First-principles data

formula & system & method & remark & change in the electrostatic potential step (vacuum above minus below) [V] \\
\hline
bilayer heterojunction with a MoS$_2$ top layer and a polar CuGaP$_2$Se$_6$ bottom layer & 2×2/1×1 stack, matching strain applied to the polar layer, its polarization P switched away → toward MoS$_2$ & HSE06-D3(BJ) on r2SCAN+rVV10 geometries & not checked against measurements & 0.679 \\
monolayer HfSe2 on a polar monolayer of CuInP2Se6 & √3×√3 on 1×1 cells, rotated by 30°, the polar layer strained to fit, as the polar layer's dipole switches from away from HfSe2 to toward it & HSE06-D3(BJ) on r2SCAN+rVV10 geometries & not checked against measurements & 0.711 \\